Task: estimate the r2SCAN meta-GGA result for CdSiCTe (P3m1).
Answer: electronic DOS in a window of about ±0.2 eV centered on the Fermi energy 0.215 states/eV per atom and mean carrier speed at the Fermi energy 3.052 10⁵ m/s

Task: estimate the r2SCAN meta-GGA result for VO (Pm-3m) (on the lattice of NbO).
Answer: electronic DOS in a window of about ±0.2 eV centered on the Fermi energy 0.677 states/eV per atom, spin polarization near EF 58.77 % and maximum local spin moment 0.296 μ_B

Q: What does optB88-vdW give for wurtzite Si0.5Ge0.5 (P63mc)?
A: The ΔHf is 0.06 eV atom⁻¹.

Q: What does HSE06+D3(BJ) give for ordered Ge0.25Si0.75O2 (P3) (+0.8% uniaxial strain along [0001])?
A: The computed Eg (direct) is 6.656 eV.

Q: What does PET-OMat-S (machine-learned potential) give for MnSnS2 (C2/m)?
A: The bulk modulus is 63 GPa.

Q: What does rev-vdW-DF2 give for TiTaSe2Te2 (P-6m2)?
A: The ΔHf is -0.68 eV atom⁻¹.

Task: estimate the LAK result for TaRu2Al (P4/mmm).
Answer: electronic DOS in a window of about ±0.2 eV centered on the Fermi energy 0.188 states/eV per atom and mean carrier speed at the Fermi energy 4.826 10⁵ m/s

Task: estimate the rSCAN result for ε-Ag3Sn (+2.4% biaxial strain in the (010) plane, other dimensions held).
Answer: electronic DOS in a window of about ±0.2 eV centered on the Fermi energy 0.279 states/eV per atom

Q: What does PBE+D3(BJ) give for W3TiSe6Te2 (Pmm2)?
A: The electronic DOS in a window of about ±0.4 eV centered on the Fermi energy is 0.342 states/eV per atom.

Task: estimate the DFT (PBE) result for BAlAs2 (P3m1).
Answer: V/N 18.6 A^3/atom

Task: estimate the DFT (PBE) result for a sheet of InTe.
Answer: computed band gap 1.29 eV

Task: estimate the DFT (PBEsol) result for AgCu2Au (P3m1) (+2.4% biaxial strain in the (10-10) plane, other dimensions held).
Answer: avg. NN distance rNN 2.629 Å, shortest Ag–X distance (X in the first shell) 2.743 Å and maximum first-shell bond length around silver 3.019 Å